DFT results

Task: estimate the SCAN result for Al2AsGa2N2Sb [Pmm2, No. 25] (remark: doubtful: it includes the strain energy of another functional's geometry).
Answer: energy of mixing from Al4N2AsSb and Ga4N2AsSb in the Pmm2 structure -63.67 meV/atom